Computed values

transition-state theory with Eckart tunneling on PW6B95-D3(BJ)//ωB97X-D3(BJ) gives the gas-phase oxidative addition Rh(acac)(CO) + SiH2Cl2 → Rh(SiH2Cl)(acac)Cl(CO) (acac: acetylacetonate) (remark: the same calculation in ωB97M-V missed its lab check on rates; in ωB97M-V at 300 °C it's limited by collisions, so only an upper bound; overstated, as the saddle lies below the reactants; may be far slower at low pressure) a log10 k at 100 °C (high-pressure limit, k in cm³ molecule⁻¹ s⁻¹) of -9.6, a log10 k at 200 °C (high-pressure limit, k in cm³ molecule⁻¹ s⁻¹) of -9.5, a log10 k at 300 °C (high-pressure limit, k in cm³ molecule⁻¹ s⁻¹) of -9.5 and a log10 k at 400 °C (high-pressure limit, k in cm³ molecule⁻¹ s⁻¹) of -9.6. r2SCAN on HSE06 geometries gives Ti on Hf's site in HfZrO4 (space group Pc) (polar orthorhombic phase, Hf and Zr in alternate (001) planes, charge -2, spin 1, about C1 symmetry, nucleus: Zr with 7 O at 2.05 to 2.34 Å, 3.38 Å from the atom with the most spin) (remark: not checked against measurements) an e²qQ/h (⁹¹Zr) of 18.6 MHz.